WAs2 [I4/mmm]
functional: vdW-DF-C09
density of states N(E) averaged over approximately EF ± 0.2 eV: 0.678 states/eV per atom

tetragonal PbTiO3 [P4mm], +0.75% biaxial strain in the (100) plane
functional: GW (G₀W₀@PBE)
calculated Eg: 3.44 eV

ordered Ge0.4Si0.6 [C2/m], +2% biaxial strain in the (001) plane
functional: DFT-PBEsol
volume: 21.7 Å^3/atom

ordered Hf0.4Zr0.6O2 [R-3m]
functional: DFT-PBEsol
volume: 10.7 Å^3/atom

CdMg2CoO4 [Pm]
functional: DFT-PBEsol
volume: 12.8 Å^3/atom

In3AlN3As [P3m1]
functional: DFT-r2SCAN
formation enthalpy: -0.23 eV per atom

VSnS4 [Cmmm]
functional: DFT-r2SCAN
magnetic moment per atom: 0.18 μB/atom

CdMgO2 [R-3m]
functional: DFT-PBEsol
volume: 11.1 Å^3/atom